First-principles data

1. amorphous gallium zinc oxide with an atomic Ga:Zn ratio of 1:1, Zn atom (bonded to 4 O; 3.32 Å from the defect) at an O vacancy (charge 0; the missing O was bonded to 2 Ga and 1 Zn; nearest metals Ga at 1.2 Å, Ga at 1.7 Å, Zn at 2.7 Å, Ga at 3.1 Å and Zn at 3.3 Å): DFT-r2SCAN (remark: such values missed their lab check; a learned potential made the glass) electric quadrupole interaction constant C_Q(⁶⁷Zn) 35.7 MHz, quadrupolar asymmetry parameter η<sub>Q</sub> 0.26
2. amorphous indium zinc oxide with an atomic In:Zn ratio of 1:5, Zn atom (bonded to 4 O; to 5 O without the defect; 3.79 Å from the defect) at interstitial H (charge -1; as a hydroxyl; nearest metals Zn at 2.5 Å, Zn at 2.5 Å, Zn at 2.5 Å, Zn at 2.6 Å and Zn at 3.1 Å): HSE06 on r2SCAN geometries (remark: such values missed their lab check; a learned potential made the glass; it may ionize in a larger cell; metals trap two of the electrons, and in HSE06 such forms are almost never as stable as charge +1) electric quadrupole interaction constant C_Q(⁶⁷Zn) -23.4 MHz
3. amorphous indium zinc oxide with an atomic In:Zn ratio of 1:2, Zn atom (bonded to 5 O; 3.35 Å from the defect) at interstitial H (charge +1; as a hydroxyl; nearest metals Zn at 2.5 Å, Zn at 2.6 Å, Zn at 2.6 Å, Zn at 2.7 Å and Zn at 2.9 Å): DFT-r2SCAN (remark: such values missed their lab check; a learned potential made the glass) electric quadrupole interaction constant C_Q(⁶⁷Zn) -8.1 MHz, quadrupolar asymmetry parameter η<sub>Q</sub> 0.77
4. amorphous gallium zinc oxide with an atomic Ga:Zn ratio of 1:2, Zn atom (bonded to 4 O; 2.40 Å from the defect) at an O vacancy holding one H (charge +1; as H on metal; the missing O was bonded to 1 Ga and 3 Zn; nearest metals Ga at 1.8 Å, Zn at 2.3 Å, Zn at 2.4 Å, Zn at 2.5 Å and Zn at 3.6 Å): LAK on r2SCAN geometries (remark: such values missed their lab check; a learned potential made the glass) electric quadrupole interaction constant C_Q(⁶⁷Zn) -24.3 MHz
5. amorphous indium gallium zinc oxide with an atomic ratio of In:Ga:Zn = 4:2:3, Zn atom (bonded to 4 O; to 5 O without the defect; 2.40 Å from the defect) at an O vacancy holding two H (charge 0; as two H on metals; the missing O was bonded to 1 In, 1 Ga and 2 Zn; nearest metals Ga at 1.6 Å, Zn at 1.9 Å, In at 2.5 Å, Zn at 2.7 Å and Zn at 3.4 Å): HSE06 on r2SCAN geometries (remark: such values missed their lab check; a learned potential made the glass) electric quadrupole interaction constant C_Q(⁶⁷Zn) 31.1 MHz
6. amorphous In-Ga-Zn oxide (In:Ga:Zn = 1:2:1), Zn atom (bonded to 5 O; 3.37 Å from the defect) at interstitial H (charge -1; as H on metal; nearest metals Ga at 1.6 Å, Zn at 2.2 Å, Zn at 2.6 Å, Ga at 3.1 Å and Ga at 3.2 Å): HSE06 on r2SCAN geometries (remark: such values missed their lab check; a learned potential made the glass; usually not the lowest form at this charge; includes a lasting rearrangement of the glass) electric quadrupole interaction constant C_Q(⁶⁷Zn) 24.0 MHz
7. amorphous gallium zinc oxide with an atomic Ga:Zn ratio of 1:5, Zn atom (bonded to 4 O at 1.91 to 2.08 Å) (the higher in coupling of 2 such), defect-free, quenched sample 4: DFT-r2SCAN (remark: such values missed their lab check; a learned potential made the glass) electric quadrupole interaction constant C_Q(⁶⁷Zn) 29.9 MHz, quadrupolar asymmetry parameter η<sub>Q</sub> 0.51
8. amorphous indium gallium zinc oxide with an atomic ratio of In:Ga:Zn = 1:3:6, Zn atom (bonded to 4 O at 1.93 to 2.03 Å) (the lower in coupling of 2 such), defect-free, quenched sample 8: HSE06 on r2SCAN geometries (remark: such values missed their lab check; a learned potential made the glass) electric quadrupole interaction constant C_Q(⁶⁷Zn) -20.0 MHz
9. amorphous indium gallium zinc oxide with an atomic ratio of In:Ga:Zn = 2:1:3, Zn atom (bonded to 4 O; 3.82 Å from the defect) at an O vacancy (charge +2; the missing O was bonded to 2 In and 1 Zn; nearest metals Zn at 2.1 Å, In at 2.4 Å, In at 2.8 Å, Zn at 3.1 Å and Zn at 3.1 Å): DFT-r2SCAN (remark: such values missed their lab check; a learned potential made the glass; includes a lasting rearrangement of the glass) electric quadrupole interaction constant C_Q(⁶⁷Zn) -15.5 MHz, quadrupolar asymmetry parameter η<sub>Q</sub> 0.68
10. amorphous gallium zinc oxide with an atomic Ga:Zn ratio of 2:1, Zn atom (bonded to 4 O; 3.87 Å from the defect) at interstitial H (charge -1; as H on metal; nearest metals Ga at 1.5 Å, Zn at 2.2 Å, Ga at 2.7 Å, Ga at 3.2 Å and Zn at 3.7 Å): DFT-r2SCAN (remark: such values missed their lab check; a learned potential made the glass; usually not the lowest form at this charge) electric quadrupole interaction constant C_Q(⁶⁷Zn) 33.7 MHz, quadrupolar asymmetry parameter η<sub>Q</sub> 0.55
11. amorphous indium zinc oxide with an atomic In:Zn ratio of 1:1, Zn atom (bonded to 4 O at 1.86 to 2.02 Å), defect-free, quenched sample 7: DFT-r2SCAN (remark: such values missed their lab check; a learned potential made the glass) electric quadrupole interaction constant C_Q(⁶⁷Zn) 25.6 MHz, quadrupolar asymmetry parameter η<sub>Q</sub> 0.77
12. amorphous indium zinc oxide with an atomic In:Zn ratio of 1:3, Zn atom (neighbours O at 1.97, 1.98 and 2.12 Å; H at 1.63 Å; nearest metal Zn at 2.93 Å; 1.63 Å from the defect) at interstitial H (charge -1; as H on metal; nearest metals Zn at 1.6 Å, Zn at 1.7 Å, Zn at 2.8 Å, Zn at 3.1 Å and Zn at 3.2 Å): DFT-r2SCAN (remark: such values missed their lab check; a learned potential made the glass; usually not the lowest form at this charge; includes a lasting rearrangement of the glass) electric quadrupole interaction constant C_Q(⁶⁷Zn) 12.1 MHz, quadrupolar asymmetry parameter η<sub>Q</sub> 0.30
13. amorphous indium gallium zinc oxide with an atomic ratio of In:Ga:Zn = 1:1:2, Zn atom (bonded to 3 O; to 4 O without the defect; 2.27 Å from the defect) at an O vacancy (charge 0; the missing O was bonded to 2 In, 1 Ga and 1 Zn; nearest metals Ga at 1.6 Å, In at 1.9 Å, Zn at 2.3 Å, In at 2.7 Å and Ga at 3.0 Å): HSE06 on r2SCAN geometries (remark: such values missed their lab check; a learned potential made the glass; includes a lasting rearrangement of the glass) electric quadrupole interaction constant C_Q(⁶⁷Zn) 39.4 MHz
14. amorphous In-Ga-Zn oxide (In:Ga:Zn = 3:2:1), Zn atom (bonded to 4 O; to 5 O without the defect; 3.63 Å from the defect) at interstitial H (charge +1; as a hydroxyl; nearest metals Zn at 2.4 Å, In at 2.6 Å, Zn at 2.8 Å, Ga at 3.2 Å and Ga at 3.4 Å): HSE06 on r2SCAN geometries (remark: such values missed their lab check; a learned potential made the glass; the sign means little, as η is near 1) electric quadrupole interaction constant C_Q(⁶⁷Zn) -16.6 MHz